First-principles data

Task: estimate the DFT-LDA result for MnFe2Pd3 (space group P4/mmm).
Answer: cell volume per atom 13.1 Å³ per atom

Q: What does GGA-PBE give for TaWC2 (space group P4/mmm) (biaxial ε∥ = +1.5%, (001) plane)?
A: The DOS within ~0.2 eV of EF is 0.409 states/eV per atom and the average Fermi velocity is 8.178 10⁵ m/s.

Task: estimate the GFN1-xTB (tight binding) result for RuCo4Si10 (space group R-3m).
Answer: cell volume per atom 14.3 Å³ per atom

Task: estimate the r²SCAN result for GeTi3O8 (space group P312) (-4.5% strain applied along the [0001] axis) (remark: doubtful).
Answer: hole effective mass (harmonic mean over directions) 2.661 m0

Q: What does HSEsol give for ordered W0.75Mo0.25Se2 (space group Pmm2) ((010) in-plane biaxial strain of +1.5%, no out-of-plane cell relaxation)?
A: The calculated minimum vertical band gap is 1.680 eV.

Q: What does LAK give for VTaSi2 (space group Pmmm)?
A: The ΔHf is -0.18 eV atom⁻¹.

Q: What does GGA-PBEsol give for In2GaAlO6 (space group P-6m2) (remark: doubtful)?
A: The hole effective mass (harmonic mean over directions) is 1.804 m0.

Task: estimate the SevenNet-l3i5 (machine-learned potential) result for HfVO4 (space group P-421m).
Answer: bulk elastic modulus 208 GPa

Q: What does SevenNet-l3i5 (machine-learned potential) give for Nb2S5 (space group C2/m)?
A: The softest optical mode frequency at q = 0 (negative if unstable) is 43.35 1/cm.

Task: estimate the PET-OMAD-S (machine-learned potential) result for ZrMoPCl (space group Pmm2) (remark: doubtful: it includes the strain energy of another functional's geometry).
Answer: ΔHf -0.73 eV atom⁻¹

Q: What does SevenNet-l3i5+D3(BJ) (machine-learned potential) give for Cd3Mg4S4Se3 (space group R3m)?
A: The elastic tensor component C44 is 11.68 GPa.

Task: estimate the DFT-LDA result for α-BiFeO3.
Answer: calculated minimum vertical band gap 0.731 eV